ZnSrB2O5 in C2 by DFT (r2SCAN) -> electric field gradient V_zz at Sr 5.04 ×10²¹ V/m², η_Q(Sr) 0.73, magnitude of e²qQ/h at the Sr site 37.2 MHz, Sr NQR frequency ν_NQR (highest line) 5.92 MHz, electric field gradient V_zz at Zn 10.7 ×10²¹ V/m², η_Q(Zn) 0.16
GaZr5 in Cmmm by DFT (r2SCAN) -> elastic constant C11 126 GPa, elastic constant C12 80.7 GPa, elastic constant C13 87.6 GPa, elastic constant C22 131 GPa, elastic constant C23 86.8 GPa, elastic constant C33 120 GPa
Ga7Co5Sc in Imm2 by DFT (r2SCAN) -> shear modulus μ 73.4 GPa, Young's modulus E 187 GPa, Poisson ratio (ν) 0.27, density ρ 7.80 g/cm3, bulk modulus B 135 GPa, universal anisotropy index A^U 0.08
Cm2SiO4(CO3) in P-1 by DFT (r2SCAN) -> per-atom curium 6d orbital population (occupied states) 1.1, centre of the filled Cm 6d band with respect to the valence band maximum -3.64 eV, per-atom curium 5f orbital population (occupied states) 7.1, centre of the filled Cm 5f band with respect to the valence band maximum -0.73 eV, silicon 3p occupation number per atom 0.9, normalized first moment of the occupied Si 3p projected density of states about the VBM -4.34 eV
LaTeF in P-6m2 by hybrid DFT (HSE06) -> calculated band gap 1.39 eV
NbTaMg2N4 in P2/m by DFT (r2SCAN) -> elastic constant C11 490 GPa, elastic constant C12 120 GPa, elastic constant C13 102 GPa, elastic constant C22 496 GPa, elastic constant C23 102 GPa, elastic constant C33 440 GPa
VBa2Br6 in P21/c by hybrid DFT (HSE06) -> calculated minimum direct energy gap 4.27 eV
YSb2 in Cmce by r²SCAN+rVV10 -> B_0 66 GPa
monazite-type calcium selenate by DFT (r2SCAN) -> electron effective mass m* parallel to the reciprocal axis a* 0.55 m_0, electron effective mass along b 0.57 m_0, electron effective mass along c 0.62 m_0
Ta5Cr4Ru in P4/mmm by DFT (r2SCAN) -> interband contribution to ε_2 at 0.5 eV 47, interband contribution to ε_2 at 0.75 eV 57, interband contribution to ε_2 at 1 eV 40, interband contribution to ε_2 at 1.25 eV 29, interband contribution to ε_2 at 1.5 eV 26, interband contribution to ε_2 at 2 eV 25
GaCoMn2N in C2/m by DFT (r2SCAN) -> DOS at the Fermi level 0.32 per eV per atom
C17H14CuN3S in P-1 by r²SCAN+rVV10 -> m_h* along a 1.8 m_0